Computed values

monoclinic SrZn3O4 (Cm) by DD-r2SCANH with spin-orbit coupling => DD-r²SCANH direct–fundamental gap difference E_g,dir − E_g 0.00 eV
Li2HgSiTe4 (I-42m) by DD-r2SCANH with spin-orbit coupling => DD-r²SCANH direct–fundamental gap difference E_g,dir − E_g 0.00 eV